Calculated properties

We ran RPBE//rev-vdW-DF2 on the transfer of one hydrogen atom from Rh(CH2CHCH2)(CO)2* to the surface, leaving Rh(CH2CHCH)(CO)2*, on RhAl(110) (Al/Rh-terminated, 4.0 preadsorbed C2H5/nm²) (in-plane cell area 1.01 nm²) (remark: the layer rearranges into a higher form than its reference, and a lower one may exist; the barrier may be too high, as the path starts above the reactants' lowest state; the reactant is unbound in this method, so this means little) and found that its activation barrier relative to the adsorbed reactant is 1.83 eV.
When the band of the bend of OH bonded to two Zn (the lower in wavenumber of 2 such; one mode per cell) at the reacting site after the step O-HfCl3* + H2O → O-HfCl2(OH)* + HCl (earlier: HfCl4 binds at O-H and loses Cl as HCl) on OH-terminated amorphous InGaZnO4 (6.9 OH nm⁻²) (in-plane cell area of 1.2 nm²) is calculated with rev-vdW-DF2 (remark: such values missed their lab check in r2SCAN+rVV10; one small patch, and a learned potential made the glass; other bonds also changed, which the equation doesn't show; the product may have lower forms; less sure, as it couples to atoms that were held), the harmonic frequency ω is 774 1/cm.
We ran DFT-HSE06 on the V_Ga-H complex near the interface of Si3N4 on polar Al0.25Ga0.75N faces (cation-polar (0001) Al0.25Ga0.75N/Si3N4 interface #1, site 3.2 Å into Al0.25Ga0.75N) (remark: one site in one model) and found that its spin-only total magnetic moment of the supercell, charge state -2 is 0.00 Bohr magnetons, its minimum bond length at the H atom (H–N bond), charge state -2 is 1.028 Å and its net atomic charge on the H atom from IAO population analysis, charge state -2 is 0.33 e.
When the decomposition of SiHF* into SiH* and F* over Ni/Si-terminated NiSi(010) (lattice constants ordered b < a < c) is calculated with harmonic transition-state theory on rev-vdW-DF2 (remark: this method missed its lab check on barriers; the barrier may be far too high, as the top wasn't joined to the reactant; no saddle, as the path falls straight to the products), the log10 of the forward rate constant in s⁻¹ at 200 °C is 8.1, the log10 of the forward rate constant in s⁻¹ at 300 °C is 8.9, the log10 of the forward rate constant in s⁻¹ at 400 °C is 9.4 and the 300 °C reverse rate constant per site at unit coverages, log10(k/s⁻¹) is 7.1.
We ran DFT-r2SCAN on an Y_Ti center in TiRu (space group Pm-3m) and found that its net Bader charge of yttrium is 1.45 e, its Y site moment, m(Y) is 0 Bohr magnetons, its Ω_rel is 9.6 Å3, its minimum Y-Ru distance is 2.75 Å and its minimum Y-Ti distance is 3.12 Å.
We ran LAK on r²SCAN geometries on an O atom (bonded to 1 In and 3 Ga at 1.95 to 2.30 Å) in amorphous In-Ga-Zn oxide (In:Ga:Zn = 1:4:1) (defect-free, quenched sample 5) (remark: such values missed their lab check; a learned potential made the glass) and found that its NQCC C_Q for ¹⁷O is 1.98 MHz.
We ran HSE06 on r²SCAN+rVV10 geometries on a polar o-phase (Pca21) HfO2 (101) film with 8 layers of metal ions and vacuum on both sides (polarization axis c, +3% applied biaxial strain, 1 OH⁻ bound to the positively poled surface and as many H⁺ to the negatively poled one per 39 Å² cell) (remark: not checked against measurements; the bare film is only metastable; sensitive to the arrangement of H) and found that its change in ionization potential relative to the bare film (from the bulk VBM, averaged over both surfaces) is 0.20 eV.
When an In atom (with a share of the trapped electrons; neighbours O at 2.10, 2.14 and 2.30 Å; nearest metal Zn at 2.93 Å; 1.77 Å from the defect) at an O vacancy (charge 0; the missing O was bonded to 1 In and 3 Zn; nearest metals In at 1.8 Å, Zn at 1.9 Å, Zn at 2.1 Å, Zn at 2.7 Å and Zn at 3.7 Å) in amorphous multicomponent oxide with In, Ga and Zn cations in a mole ratio of 5:1:6 is calculated with HSE06 ΔSCF on r²SCAN geometries (remark: not checked against measurements; a learned potential made the glass), the core-electron binding energy shift ΔCEBE of In 3d from the In mean in the defect-free film is -0.06 eV.
We ran harmonic transition-state theory on RPBE//rev-vdW-DF2 on H2* + I* → HI* + H* at the (111) facet of Al3Sc terminated by both Al and Sc, with 6.0 I per nm² already preadsorbed (in-plane cell area 1.16 nm²) (remark: the barrier may be too high, as the path starts above the reactants' lowest state) and found that its log10 k_fwd (s⁻¹ per site, unit coverages) at 200 °C is -2.5, its log10 k_fwd (s⁻¹ per site, unit coverages) at 300 °C is -0.4, its log10 k_fwd (s⁻¹ per site, unit coverages) at 400 °C is 1.0 and its 300 °C reverse rate constant per site at unit coverages, log10(k/s⁻¹) is 4.1.
We ran DD-r²SCAN on the Si_Hf-V_O complex in ordered Hf0.5Zr0.5O2 (space group Pc) (O site, 2 Hf + 1 Zr neighbours at a mean 2.11 Å, net moment 0 μB at charge 0 and 1 μB at charge -1, metastable form at charge -1) (remark: it has rearranged away from the named sites; the host also self-traps holes; such values missed their lab check) and found that its vertical optical emission energy, defect to valence band, charge -1 before capture is 4.53 eV and its vertical photoionisation energy for hole release from charge state 0 is 6.31 eV.
We ran r²SCAN molecular dynamics on one impact of a neutral 50 eV Ar atom on NH2/NH-bearing β-Si3N4(0001) (6.0 and 6.0 per nm² respectively) after 6.0 exchanges per nm² of NH2 for Cl (projectile launched perpendicular to the surface, aimed to miss hydrogen at height 0.7 Å by 0.08 Å and nitrogen at depth 0.1 Å by 0.49 Å, 0 K substrate, negative depths lie above the highest host atom) (remark: one trajectory, not a mean) and found that its projectile d_NN (t = 0.8 fs) is 3.68 Å, its projectile d_NN (t = 5 fs) is 3.20 Å, its projectile d_NN (t = 9.2 fs) is 2.58 Å, its projectile d_NN (t = 13.4 fs) is 1.95 Å, its projectile d_NN (t = 17.6 fs) is 1.40 Å and its projectile d_NN (t = 22.1 fs) is 1.39 Å.
We ran PBEsol ΔSCF on HSE06 geometries on a Zr atom (bonded to 6 O at 2.07 to 2.29 Å; 2.1 Å from the defect's centre; 4.8 Å into the amorphous ZrO2 from the other interface) at an O vacancy (charge 0; 5.5 Å into the amorphous ZrO2 from the interface) in a stack of ZrO2 on Al2O3 (both amorphous) (remark: atoms' shifts narrowly missed their lab check; one small model of the interface) and found that its Zr 3d CLS vs. mean BE inside defect-free a-ZrO2 is -1.09 eV, its ΔE_init(Zr 3d) relative to the mean binding energy inside defect-free a-ZrO2 is -0.56 eV and its Zr 3d binding energy shift arising from final-state effects, relative to the average line inside the amorphous ZrO2 in the absence of the defect is -0.53 eV.
We ran ωB97X-D3(BJ) on the vapor-phase conversion of MoHF5 and AlH3 into MoH2F4 and AlH2F by exchange of ligands (remark: a species has a lower, rearranged form) and found that its length of the new molybdenum–hydrogen bond in the first reaction product is 1.64 Å, its BO_Mayer(Mo–H) of the new bond in product 1 is 0.93 and its first product's Hirshfeld charge on molybdenum is 0.96 e.
We ran DFT-r2SCAN on a Zn atom (bonded to 5 O; to 4 O without the defect; 2.65 Å from the defect) at interstitial H (charge -1; as a hydroxyl; nearest metals Zn at 2.6 Å, Zn at 2.7 Å, In at 2.7 Å, Ga at 3.0 Å and Zn at 3.2 Å) in amorphous In-Ga-Zn oxide (In:Ga:Zn = 2:1:2) (remark: not checked against measurements; a learned potential made the glass; it may ionize in a larger cell; metals trap two of the electrons, and in HSE06 such forms are almost never as stable as charge +1; includes a lasting rearrangement of the glass; without the cell's charged background, about 0.2 eV higher per unit of positive charge; with the core hole its sign may differ) and found that its initial-state ΔBE(Zn 1s) vs. the Zn mean in the defect-free film is -0.20 eV and its Zn 1s binding energy shift in the initial-state approximation, relative to the same atom without the defect is -0.13 eV.
When Zn on Ga's site next to interstitial Be in wurtzite GaN (space group P63mc) (charge +1, Cs symmetry, local vibrational mode: the 2nd highest of 7) is calculated with HSE06 at r²SCAN's lattice (remark: may lie within the host's longitudinal optical band), the harmonic frequency ω is 792 1/cm.
We ran HSE06 (relaxed in HSE06) on interstitial O in amorphous In-Zn oxide (In:Zn = 2:1) (mean over sites, Fermi level at the conduction band minimum, against ½O2) (remark: a learned potential made the glass; not checked against measurements, and a related check on crystals missed) and found that its E^f (q = -2) is -0.52 eV.
When a Ga atom (bonded to 6 O; 2.74 Å from the defect) at interstitial H (charge -1; as a hydroxyl; nearest metals Ga at 2.3 Å, In at 2.6 Å, In at 2.7 Å, Ga at 2.7 Å and Ga at 2.7 Å) in amorphous In-Ga oxide (In:Ga = 1:1) is calculated with DFT-r2SCAN (remark: such values missed their lab check; a learned potential made the glass; metals trap two of the electrons, and in HSE06 such forms are almost never as stable as charge +1; includes a lasting rearrangement of the glass), the gallium-71 quadrupolar coupling C_Q is -18.9 MHz and the quadrupolar asymmetry is 0.43.
We ran BEEF-vdW on rev-vdW-DF2 geometries on an ordered monolayer of the amine C12H27N (R-NH2 → RNH2*, R = dodecyl) on bare hexagonal La2O3(0001) (remark: this kind of calculation missed its lab check) and found that its grafting density σ with minimum energy per molecule (σ = 2.99, 3.74 or 4.99) is 2.99 molecules/nm².
We ran DFT-HSE06 on substitutional P on the C site paired with substitutional vanadium on the Si site in 4H-carborundum (4H polytype, charge 0, spin 1, on the quasi-cubic site of C and the quasi-cubic site of Si, about C3v symmetry, nucleus: Si with 4 C at 1.84 to 1.93 Å, 2.69 Å from the atom with the most spin, mean of 3 alike) and found that its site spin magnetisation (Voronoi-cell integration) is 0.018 electrons, its s-orbital spin population in the atom's PAW sphere is 0.003 electrons and its atomic d spin population ρ_d (PAW sphere) is 0.007 electrons.
When the Na_Mg-Na_Mg complex in magnesium monoxide (charge 0, spin 1, about D2h symmetry, nucleus: Mg with 6 O at 2.03 to 2.12 Å, 2.05 Å from the atom with the most spin, mean of 4 alike) is calculated with PBEsol on HSE06 geometries (remark: HSE06, which gave the structure, may spread the hole too far; not a gapped ground state in this method; the isotropic part lacks core polarization), the isotropic hyperfine constant a(²⁵Mg) is 1.26 MHz and the ²⁵Mg axial hyperfine parameter b (A∥ = a + 2b) is -0.12 MHz.
We ran PBEsol on r²SCAN geometries on an In_i center in iridium monosilicide (space group Pnma) (remark: not checked against measurements; it pushes an atom of Ir off its site) and found that its dissolution energy of In, referenced to bulk In is 3.04 eV.
When a Ga atom (bonded to 4 O; 2.22 Å from the defect) at interstitial H (charge -1; as H on metal; nearest metals Ga at 1.6 Å, Ga at 2.2 Å, Ga at 2.6 Å, In at 2.8 Å and Ga at 3.1 Å) in amorphous In-Ga oxide (In:Ga = 1:2) is calculated with DFT-r2SCAN (remark: such values missed their lab check; a learned potential made the glass; usually not the lowest form at this charge), the gallium-71 quadrupolar coupling C_Q is -28.9 MHz and the quadrupolar asymmetry is 0.81.
We ran DFT-r2SCAN on Sb diffusion via vacancies in nickel disilicide (space group Fm-3m) (substitutional on the Si site, paired with V_Si) and found that its antimony Bader net charge in the minimum-energy state is 0.34 e, its Sb magnetic moment in the lowest-energy configuration is 0 Bohr magnetons, its ΔV_rel (ground state) is 3.0 Å3, its shortest Sb–Ni interatomic distance in the most stable configuration is 2.41 Å and its shortest Sb–Si interatomic distance in the most stable configuration is 2.81 Å.
We ran r²SCAN+rVV10 on the reaction Al-O + H2 → Al-H + H-O of one molecule with one Al-O bond in Al2SiO5 (amorphous) (product, typical 1.87 Å bond, attacked Al [5 O], leaving O [4 Al, 84°, 123° and 138° to the bond]) (remark: a learned potential made the glass; other bonds change too) and found that its r(Al_attacked–O_leaving) is 3.02 Å, its distance between the attacked Al and the attacking H of the molecule is 1.72 Å, its H–H separation between the attacking and transferring atoms of the molecule is 3.18 Å and its distance d(O–H) between the leaving and transferred atoms is 0.98 Å.